DFT results

When the (100) surface plane of alpha-Sr2GeN2 (outermost layer Ge, subsurface N) is calculated with r2SCAN, the surface energy σ is 0.93 J/m². When the (100) surface plane of Cr2IrB2 [No. 58] (outermost layer Cr, subsurface IrB2) is calculated with r2SCAN, the surface energy σ is 2.83 J/m². When the (101) surface plane of Y2Bi2O7 [No. 4] (outermost layer 3 O, subsurface Bi, BiO2, BiO, YO2, BiO, Y, YO2 and YO3) is calculated with r2SCAN, the surface energy σ is 0.68 J/m². When the (110) surface plane of BaAu2Se2 [No. 141] (outermost layer half a layer of Au, subsurface BaSe2) is calculated with r2SCAN+rVV10, the surface energy σ is 0.54 J/m².